Simulation summary

At the r2SCAN level, Mn substituting for Al at the (112)[1-10] symmetric tilt grain boundary in θ-CuAl2 (most stable site, one solute atom per 0.83 nm²) shows a nearest Cu neighbor distance of the Mn solute of 2.64 Å, a nearest Al neighbor distance of the Mn solute of 2.67 Å, a μ$_{Hirshfeld}$(Mn solute) of 3.70 μ_B and a Voronoi atomic volume of segregated Mn of 15.7 Å^3.